| compound | symmetry | case | method | Bader charge of the P atom (defect charge -2) [e] |
|---|---|---|---|---|
| YAG (YAG) | Ia-3d | Y-site P | DFT-r2SCAN | 0.65 |